Computed values

Calculations on the initial uptake of HfCl4 after the inhibitor 3-hexyne (100 Pa; a layer with a one-molecule gap in each cell wherever it stays) on a-MoO3 (4.1 OH/nm², model of Mo native oxide) vs. a-SiO2 (4.1 OH/nm²) (precursor partial pressure 10 Pa) with transition-state theory on optB88-vdW//r2SCAN+rVV10 (no better than guessing on published processes) (remark: r2SCAN+rVV10 missed its lab check on sticking probabilities; first steps on ideal surfaces, not a film's selectivity; one patch of a glass that a learned potential made; the slab has a lower form; this approach missed its lab check on selectivity; uptake on oxidised Mo is rough) yield a log₁₀ of the uptake selectivity ratio, oxidized Mo over SiO2, at 150 °C of 0.0, a log₁₀ of the uptake selectivity ratio, oxidized Mo over SiO2, at 250 °C of -0.1 and a log₁₀ of the uptake selectivity ratio, oxidized Mo over SiO2, at 350 °C of -0.1.